compound  symmetry  theory  result
BiBa₄SbO  I4mm  r2SCAN+rVV10  main component Vzz of the EFG tensor at Bi -7.75 ×10²¹ V/m²; ηQ(Bi) 0.00; absolute value of the nuclear quadrupole coupling constant of bismuth 79.1 MHz; maximum bismuth nuclear quadrupole resonance (NQR) frequency 13.2 MHz; main component Vzz of the EFG tensor at Sb -2.72 ×10²¹ V/m²; ηQ(Sb) 0.00
HfLa₃Tl₃Se₈  R-3m  r2SCAN+rVV10  main component Vzz of the EFG tensor at Hf -0.92 ×10²¹ V/m²; ηQ(Hf) 0.00; absolute value of the nuclear quadrupole coupling constant of hafnium 75.1 MHz; maximum hafnium nuclear quadrupole resonance (NQR) frequency 16.1 MHz
FeCs₄Se₄  P4₂/nmc  r2SCAN+rVV10  main component Vzz of the EFG tensor at Se 19.2 ×10²¹ V/m²; ηQ(Se) 0.42
Al₂Nb₃TiC₂  P3m1  DFT-r2SCAN  main component Vzz of the EFG tensor at Ti 2.09 ×10²¹ V/m²; ηQ(Ti) 0.00; absolute value of the nuclear quadrupole coupling constant of titanium 12.5 MHz; maximum titanium nuclear quadrupole resonance (NQR) frequency 2.68 MHz
TlCeO₅P  C2/c  DFT-r2SCAN  main component Vzz of the EFG tensor at Tl -14.0 ×10²¹ V/m²; ηQ(Tl) 0.74; main component Vzz of the EFG tensor at Ce 25.2 ×10²¹ V/m²; ηQ(Ce) 0.54; main component Vzz of the EFG tensor at P 0.59 ×10²¹ V/m²; ηQ(P) 0.19
RaLa2ZnO5  I4/mcm  DFT-r2SCAN  main component Vzz of the EFG tensor at Zn -5.87 ×10²¹ V/m²; ηQ(Zn) 0.00; absolute value of the nuclear quadrupole coupling constant of zinc 17.3 MHz; maximum zinc nuclear quadrupole resonance (NQR) frequency 5.20 MHz
Ga₆CuSb₇Te₈Cl₂₄  P-1  r2SCAN+rVV10  main component Vzz of the EFG tensor at Cu -7.81 ×10²¹ V/m²; ηQ(Cu) 0.43; absolute value of the nuclear quadrupole coupling constant of copper 41.5 MHz; maximum copper nuclear quadrupole resonance (NQR) frequency 21.4 MHz
CuLa₃Si₂  Pnma  DFT-r2SCAN  main component Vzz of the EFG tensor at Cu 7.81 ×10²¹ V/m²; ηQ(Cu) 0.13; absolute value of the nuclear quadrupole coupling constant of copper 41.5 MHz; maximum copper nuclear quadrupole resonance (NQR) frequency 20.8 MHz